| Formula | System | Theory | Remark | Result |
|---|---|---|---|---|
| oxygen interstitial close to the amorphous SiO2/amorphous InGaZnO4 interface | 1.7 Å into the amorphous InGaZnO4 from interface 2, bonded to 1 O at charge +2, bonded to 1 Ga + 1 In + 1 Zn at charge -2 | TASK | one site in one model; a metastable level in HSE06; not converged with the cell's size; the same calculation in HSE06 missed its lab check | (0/-1) charge transition level above the VBM of amorphous InGaZnO4 1.29 eV |
| O vacancy with 2 of its neighboring O swapped for 2 N, near the a-Al2O3/a-InGaZnO4 interface | within non-crystalline Al2O3, 0.6 Å from interface no. 1 | hybrid DFT (HSE06) | one site in one model; a metastable level; a nearby site is lower; a lower state of another sort isn't counted; the defect moves or rebonds away from this site; includes a wider rearrangement of the stack; this method missed its lab check | (+4/+3) charge transition level above the VBM of amorphous InGaZnO4 2.34 eV |